Computed values

## SbNS₂Cl₆ (space group Immm, #71)
GW (G₀W₀@HSE06) results
calculated band gap E_g: 4.7 eV